First-principles data

SmCoSi (P4/nmm, tetragonal), spin-restricted / r2SCAN (remark: 4f levels left out) / calculated band gap: 0.00 eV
Zn2TeSe (R3m) / HSE06 / calculated band gap: 1.55 eV; vs experimental value: ZnSe0.5Te0.5 (alloy, F-43m): band gap = 2.12 eV
MgAl$_2$O$_4$ spinel / Slack's formula on r2SCAN's elastic constants / lattice thermal conductivity at 300 K by Slack's formula: 17.8 W/(m K); vs experimental value: thermal conductivity = 15 W/(m K) (ceramic)
Ba$_2$SrY$_2$Cu$_2$PtO$_{10}$ (C2/m, monoclinic) / Boltzmann equation in r2SCAN+U / share of the lattice thermal conductivity that is tunnelling between modes at 300 K by the Boltzmann equation in r2SCAN+U: 10.34 % / mean width of the phonons, as a share of their frequency, at 300 K by the Boltzmann equation in r2SCAN+U: 2.02 %